DFT results

Compound; Space group; Case; Functional; Remark; Vacuum work function [eV]; expt.
Zr2Mn2CGe2; I4/mmm, no. 139; (100)-oriented surface, 7.6 Å film; DFT (PBEsol); -; 4.12; -
MoTa3As3P; Cm, no. 8; (010)-oriented surface, 8.4 Å film; HSE06 hybrid DFT; -; 4.84; -
Co; P6/mmm; (0001) surface, 8.8 Å film; DFT (PBEsol); -; 4.96; Co (P63/mmc): work function 5.2 eV (single crystal, (0001) face, angle-resolved photoemission)
WNbSSe3; Pmn21, no. 31; two-dimensional crystal, 1 layer; r2SCAN+D3(BJ); doubtful; 5.63; -